Calculated properties

Calculations on LaPt4Al3 (space group R-3m) with optB88-vdW yield a density of states within about 0.2 eV of the Fermi level of 0.288 states/eV per atom.